According to MACE-MPA-0 (machine-learned potential), Mn2GaB [Pmn21] has a volume per atom of 11.3 A^3/atom.
According to DFT (PBEsol), ordered NbAs0.5P0.5 [Imm2] has a cell parameter a of 3.355 Å, a b of 3.402 Å, a c-axis length of 11.44 Å, a ρ_calc of 7.418 g/cc, a ⟨d_NN⟩ of 2.541 Å and a shortest As–neighbor distance in the first coordination shell of 2.587 Å.
At the PBE+U level, Li4SbVO6 [C2/c] shows a cell parameter a of 5.276 Å, a b of 9.004 Å, a c-axis length of 9.936 Å and a lattice angle β of the conventional cell of 99.50 degrees.
At the DFT (PBEsol) level, GeSc2Se2Te2 [I-4m2] shows a volume per atom of 25.5 A^3/atom.
According to rev-vdW-DF2, F6SiZn [P4/mmm] has a volume per atom of 14.6 A^3/atom.
According to r2SCAN meta-GGA, N3Nb2Ti [C2/m] (C2/m-type ordering) has a density of electronic states g(E) within roughly 0.4 eV on either side of the Fermi level of 0.393 states/eV per atom.
At the r2SCAN meta-GGA level, K3Mn2O6Y [Pnnm] shows a maximum atom-resolved spin moment of 3.490 μB.
At the HSEsol level, a sheet of MoSSe shows a calculated energy band gap of 2.24 eV.